{"compound": "InAu8", "space_group": "I4/mmm", "method": "rSCAN", "remark": "doubtful", "electronic DOS in a window of about ±0.2 eV centered on the Fermi energy [states/eV per atom]": 0.312}